Calculated properties

YLuNi2In4 (space group Amm2) by r2SCAN+rVV10 -> theoretical bandgap 0.00 eV
SrCa2Al, (110) film, about 8 Å thick (on the ordered crystal's own axes), with Sc for the outermost Ca by HSE06 -> theoretical bandgap 0.00 eV